Simulation summary

hexagonal Ru₃Si₂Y (P6/mmm, hexagonal), biaxially strained by +2% in the (101̄0) plane; TPSS; average DOS within approximately ±0.2 eV of the Fermi level: 0.957 states/eV per atom